Calculated properties

formula & space group & case & method & remark & result \\
\hline
ordered Hf$_{0.5}$Zr$_{0.5}$Si & P4/mmm & - & DFT-r2SCAN & - & atomic volume 19.4 Å³/atom \\
PtSSe & - & sheet & DFT-PBEsol & doubtful & electron affinity (EA) 4.14 eV \\